First-principles data

Task: estimate the r2SCAN meta-GGA result for hcp La (P63/mmc).
Answer: electronic DOS in a window of about ±0.2 eV centered on the Fermi energy 1.888 states/eV per atom and ⟨vF⟩ 3.557 10⁵ m/s